PbHf4C3 (space group P63/mmc) by r2SCAN+rVV10 → cell volume per atom 15.0 Å³ per atom